When hexagonal niobium disilicide is calculated with vdW-DF3-opt2, the net magnetic moment is 0.00 μB/atom. When Ce15B8N25 in R-3c is calculated with RPBE, the net magnetic moment is 0.14 μB/atom. When rutile-type iridium dioxide is calculated with vdW-DF2, the net magnetic moment is 0.00 μB/atom. When Ba2GdInSe5 in Cmc21 is calculated with PBE0 (remark: in its own antiferromagnetic order), the net magnetic moment is 0.00 μB/atom.